First-principles data

[DFT-r2SCAN] interstitial H near the interface of amorphous HfO2 on amorphous InGaZn4O7, 4.7 Å into the amorphous HfO2 from interface 1, bonded to 1 O at charge +1, bonded to 3 Hf at charge -1 (remark: one site in one model; shallow levels aren't counted): stable charge q between the valence and conduction band edges of a-InGaZn4O7 = 1 e
[TASK] H_i point defect near the interface of a-Al2O3 on a-InGaZn4O7, on the a-InGaZn4O7 side, 1.2 Å from interface 1, bonds: 1 O at charge +1, 1 In at charge -1 (remark: one site in one model; shallow levels aren't counted; its depth differs with its charge): stable charge q between the valence and conduction band edges of a-InGaZn4O7 = 1 e